Computed values

| Compound | Symmetry | System | Method | Remark | Result |
|---|---|---|---|---|---|
| cadmoselite (cadmium selenide) | - | Mo dopant on a Cd site (Mo(Cd)) | HSE06 | - | Mo–Se nearest-neighbour bond length for charge +2 2.43 angstrom; off-centre displacement of the Mo atom at charge +2 0.02 angstrom; Mo–Se nearest-neighbour bond length for charge 0 2.59 angstrom; off-centre displacement of the Mo atom at charge 0 0.07 angstrom |
| alpha-GeSe | Pnma | Mo on Ge's site | HSE06 | this charge state isn't settled | Mo–Se nearest-neighbour bond length for charge +1 2.54 angstrom; off-centre displacement of the Mo atom at charge +1 0.81 angstrom; Mo–Se nearest-neighbour bond length for charge 0 2.58 angstrom; off-centre displacement of the Mo atom at charge 0 0.93 angstrom; Mo–Ge nearest-neighbour bond length for charge -1 2.50 angstrom; off-centre displacement of the Mo atom at charge -1 0.96 angstrom |